GGA-PBEsol predicts that CrAu4 (I4/m) (spins ferromagnetic) has a magnetic moment per atom of 0.76 Bohr magnetons per atom.
GGA-PBEsol predicts that MnAl (No. 221) (using the MnFe cell parameters) has a magnetic moment per atom of 0.83 Bohr magnetons per atom.
GGA-PBEsol predicts that CoAg3 (No. 25) (uniaxial strain ∥ [100]: +3%, transverse dimensions constant) has a magnetic moment per atom of 0.42 Bohr magnetons per atom.
r2SCAN+rVV10 gives PtPd2Ni (No. 25) a magnetic moment per atom of 0.50 Bohr magnetons per atom.